Computed values

Compound  System  Method  Remark  Mean Born effective charge Z*_aa of Ta [e]  Mean Born effective charge Z*_bb of Ta [e]  Mean tantalum Born dynamical charge along c [e]  Mean Born effective charge Z*_aa of O [e]  Mean Born effective charge Z*_bb of O [e]  Mean oxygen Born dynamical charge along c [e]
anatase TiO2 with 1 Lu for Ti and 1 Ta for Ti in 8 formula units  lowest arrangement found, stress-free, space group P2, the ideal anatase cell's axes a ≤ b  PBEsol on r²SCAN+rVV10 geometries  not checked against measurements; its symmetry isn't settled  5.63  5.63  6.98  -3.04  -3.04  -2.70